Calculated properties

1. (1 3 1)-oriented orthorhombic Mn2B3 surface [Cmcm, orthorhombic]: r2SCAN adsorption energy of whole H2O in r2SCAN -0.70 eV
2. tetragonal W2AlSi3 [P4mm, tetragonal]: r2SCAN shear modulus 159 GPa, Young's modulus 384 GPa
3. beta-NaFeO2-type ZnGeN2: G0W0 with spin-orbit coupling calculated band gap 3.45 eV [measured: band gap 3.4 eV (vapor-liquid-solid grown, photoluminescence)]
4. α-CaF2: DD-RSH-CAM calculated band gap 13.41 eV [measured: band gap 11.92 eV]